Computed values

a-InGaZnO$_4$ obtained at a quenching rate of 3 K ps⁻¹, O atom (neighbours Ga at 1.85 Å (which has 4 O), In at 2.12 Å (6 O), Zn at 2.13 Å (4 O), In at 2.52 Å (6 O)), pristine, quenched model 8, 1 eV broadening, energies calibrated against the measured ZnO peak by r²SCAN with a full core hole (remark: such values missed their lab check; a learned potential made the glass) -> photon energy at which the O K-edge absorption cross section first reaches 0.25 Mb 531.74 eV, absorption-weighted mean photon energy ⟨E⟩ at the O K edge from 528 to 548 eV 538.34 eV, X-ray absorption peak energy E$_p$ (O K edge, 1st of 3 peaks) 533.5 eV, O K-edge absorption peak energy (2nd of 3 peaks) 537.3 eV, O K-edge XAS peak energy E$_{peak}$ (3rd of 3) 538.7 eV
amorphous mixed oxide of indium, gallium and zinc in the atomic proportions 2:1:3, O atom (of a hydroxyl; neighbours Zn at 1.93 Å (which has 5 O), In at 2.10 Å (6 O); H at 0.973 Å; 0.97 Å from the defect) at interstitial H (charge +1; as a hydroxyl; nearest metals Zn at 2.6 Å, Ga at 2.8 Å, In at 2.8 Å, In at 2.8 Å and Ga at 2.9 Å), broadening = 1 eV, energy calibrated to expt. ZnO peak by LAK with a full core hole on r²SCAN geometries (remark: such values missed their lab check; a learned potential made the glass; includes a lasting rearrangement of the glass) -> photon energy at which the O K-edge absorption cross section first reaches 0.25 Mb 533.47 eV, absorption-weighted mean photon energy ⟨E⟩ at the O K edge from 528 to 548 eV 539.52 eV, X-ray absorption peak energy E$_p$ (O K edge, 1st of 2 peaks) 538.3 eV, O K-edge absorption peak energy (2nd of 2 peaks) 541.6 eV
amorphous Ga-Zn oxide (Ga:Zn = 1:1), O atom (neighbours Ga at 1.88 Å (which has 4 O), Ga at 1.91 Å (4 O), Zn at 1.91 Å (3 O); 2.35 Å from the defect) at an O vacancy (charge +2; the missing O was bonded to 1 Ga and 3 Zn; nearest metals Ga at 2.1 Å, Zn at 2.2 Å, Zn at 2.3 Å, Zn at 2.4 Å and Zn at 3.7 Å), 1 eV broadening, energy scale calibrated to ZnO's measured peak by r²SCAN with half a core hole (remark: such values missed their lab check; a learned potential made the glass) -> photon energy at which the O K-edge absorption cross section first reaches 0.25 Mb 531.97 eV, absorption-weighted mean photon energy ⟨E⟩ at the O K edge from 528 to 548 eV 538.97 eV, X-ray absorption peak energy E$_p$ (O K edge, 1st of 3 peaks) 534.7 eV, O K-edge absorption peak energy (2nd of 3 peaks) 538.8 eV, O K-edge XAS peak energy E$_{peak}$ (3rd of 3) 542.5 eV
amorphous indium zinc oxide with an atomic In:Zn ratio of 2:1, O atom (of those within 4 Å) whose 1s level changes most at an O vacancy (charge 0) by LAK with a full core hole on r²SCAN geometries (remark: such values missed their lab check; a learned potential made the glass; some sites may ionize in a larger cell; some sites aren't minima in HSE06; some sites include a lasting rearrangement of the glass) -> 23-site average of the O K-shell photoabsorption threshold E$_{th}$ (0.25 Mb crossing, 1 eV smearing, calibrated to the experimental ZnO peak position) 531.06 eV, onset energy E$_{onset}$ of the O K absorption edge at 0.25 Mb (smallest of 23 site values, 1 eV broadening, calibrated against the measured ZnO peak) 529.92 eV, 23-site maximum of the O K-shell photoabsorption threshold E$_{th}$ (0.25 Mb crossing, 1 eV smearing, calibrated to the experimental ZnO peak position) 532.21 eV, 1σ dispersion in the onset position of the oxygen K absorption edge over 23 sites 0.48 eV, photon energy at which the O K-edge absorption cross-section rises to 0.25 Mb (mean of the 7 sites where the absorber is bonded to 3 In, 1 eV broadening, calibrated on the experimental ZnO peak) 530.68 eV, mean O K-edge absorption threshold energy over the 6 sites coordinated to 3 In and 1 Zn (defined at 0.25 Mb, 1 eV broadening, energy axis calibrated on the measured ZnO peak) 531.53 eV
amorphous gallium zinc oxide with an atomic Ga:Zn ratio of 2:1, O atom (of a hydroxyl; neighbours Ga at 1.87 Å (which has 5 O), Ga at 1.98 Å (5 O); H at 0.980 Å; 0.98 Å from the defect) at interstitial H (charge +1; as a hydroxyl; nearest metals Ga at 2.4 Å, Zn at 2.5 Å, Ga at 2.6 Å, Ga at 3.0 Å and Ga at 3.1 Å), broadening = 1 eV, energy calibrated to expt. ZnO peak by r²SCAN with half a core hole (remark: such values missed their lab check; a learned potential made the glass) -> photon energy at which the O K-edge absorption cross section first reaches 0.25 Mb 534.19 eV, absorption-weighted mean photon energy ⟨E⟩ at the O K edge from 528 to 548 eV 540.87 eV, X-ray absorption peak energy E$_p$ (O K edge, 1st of 3 peaks) 536.0 eV, O K-edge absorption peak energy (2nd of 3 peaks) 541.0 eV, O K-edge XAS peak energy E$_{peak}$ (3rd of 3) 545.3 eV
amorphous Ga-Zn oxide (Ga:Zn = 1:2), O atom (neighbours Ga at 1.87 Å (which has 4 O), Zn at 1.94 Å (4 O), Zn at 2.02 Å (4 O), Zn at 2.06 Å (4 O)), defect-free, quenched sample 6, 1 eV broadening, energy scale calibrated to ZnO's measured peak by r²SCAN with half a core hole (remark: such values missed their lab check; a learned potential made the glass) -> photon energy at which the O K-edge absorption cross section first reaches 0.25 Mb 532.87 eV, absorption-weighted mean photon energy ⟨E⟩ at the O K edge from 528 to 548 eV 538.96 eV, X-ray absorption peak energy E$_p$ (O K edge, 1st of 3 peaks) 535.7 eV, O K-edge absorption peak energy (2nd of 3 peaks) 538.1 eV, O K-edge XAS peak energy E$_{peak}$ (3rd of 3) 546.9 eV
amorphous mixed oxide of indium, gallium and zinc in the atomic proportions 1:2:1, O atom (neighbours Ga at 1.81 Å (which has 4 O), Zn at 1.87 Å (3 O), In at 2.08 Å (5 O); 2.71 Å from the defect) at an O vacancy (charge 0; the missing O was bonded to 1 In, 1 Ga and 1 Zn; nearest metals Ga at 1.7 Å, In at 1.8 Å, Zn at 1.9 Å, Ga at 3.7 Å and In at 4.0 Å), broadening = 1 eV, energy calibrated to expt. ZnO peak by r²SCAN with half a core hole (remark: such values missed their lab check; a learned potential made the glass) -> photon energy at which the O K-edge absorption cross section first reaches 0.25 Mb 532.02 eV, absorption-weighted mean photon energy ⟨E⟩ at the O K edge from 528 to 548 eV 539.19 eV, X-ray absorption peak energy E$_p$ (O K edge, 1st of 4 peaks) 533.5 eV, O K-edge absorption peak energy (2nd of 4 peaks) 536.4 eV, O K-edge XAS peak energy E$_{peak}$ (3rd of 4) 540.3 eV, X-ray absorption peak energy E$_p$ (O K edge, 4th of 4 peaks) 543.7 eV